Computed values

Calculations on Mg4CdZnO6 (Pm) with DFT-PBEsol yield a static dielectric constant of 5.9.